DFT results

Compound & Space group & Theory & Atomic volume [Å³ per atom] \\
\hline
Ti2SSeTe2 & R3m & r²SCAN+rVV10 & 24 \\